Calculated properties

formula	space group	case	method	ΔE vs. competing-phase mixture (BEEF-vdW) [meV/atom]
YB$_{2}$C	Pbam	compare: mixture	BEEF-vdW against the same mixture	-15
YNiSb	F-43m	compare: mixture	BEEF-vdW against the same mixture	-120